HSE06 on r2SCAN geometries run on non-crystalline In-Zn oxide of metal composition In:Zn = 1:5, metal atom (of those within 4 Å) whose 1s level changes most at interstitial H (charge +1) (remark: such values missed their lab check; a learned potential made the glass; some sites include a lasting rearrangement of the glass) finished: site-averaged magnitude of the ⁶⁷Zn NMR quadrupolar coupling C_Q (25 such Zn sites) = 26.1 MHz, min abs(C_Q) of ⁶⁷Zn over 25 sites where the atom is Zn = 11.9 MHz, upper end of the range of ⁶⁷Zn C_Q magnitudes across 25 sites occupied by zinc = 58.8 MHz, ⁶⁷Zn NQCC (C_Q) magnitude scatter (1σ, N = 25 Zn sites) = 14.4 MHz, mean ⁶⁷Zn abs(C_Q), 3 sites bonded to 3 O = 55.7 MHz, mean ⁶⁷Zn abs(C_Q), 21 sites bonded to 4 O = 21.7 MHz
HSE06 on r2SCAN geometries run on amorphous InGaZnO4, nearest metal to an H on metal at interstitial H (charge -1) (remark: such values missed their lab check; a learned potential made the glass; some sites include a lasting rearrangement of the glass; most sites probably have a lower form) finished: site-averaged magnitude of the ⁶⁷Zn NMR quadrupolar coupling C_Q (31 such Zn sites) = 20.6 MHz, min abs(C_Q) of ⁶⁷Zn over 31 sites where the atom is Zn = 9.9 MHz, upper end of the range of ⁶⁷Zn C_Q magnitudes across 31 sites occupied by zinc = 36.5 MHz, ⁶⁷Zn NQCC (C_Q) magnitude scatter (1σ, N = 31 Zn sites) = 6.9 MHz, size of the quadrupole coupling C_Q of ⁶⁷Zn, mean over the 19 sites where it's bonded to 3 O and 1 H = 22.4 MHz
DFT (r2SCAN) run on amorphous In-Ga-Zn oxide (In:Ga:Zn = 1:1:2), nearest metal to an H on metal at interstitial H (charge -1) (remark: such values missed their lab check; a learned potential made the glass; some sites include a lasting rearrangement of the glass; most sites probably have a lower form) finished: site-averaged magnitude of the ⁶⁷Zn NMR quadrupolar coupling C_Q (22 such Zn sites) = 20.8 MHz, min abs(C_Q) of ⁶⁷Zn over 22 sites where the atom is Zn = 5.6 MHz, upper end of the range of ⁶⁷Zn C_Q magnitudes across 22 sites occupied by zinc = 44.0 MHz, ⁶⁷Zn NQCC (C_Q) magnitude scatter (1σ, N = 22 Zn sites) = 9.4 MHz, size of the quadrupole coupling C_Q of ⁶⁷Zn, mean over the 16 sites where it's bonded to 3 O and 1 H = 22.1 MHz, size of the quadrupole coupling C_Q of ⁶⁷Zn, mean over the 5 sites where it's bonded to 4 O and 1 H = 18.8 MHz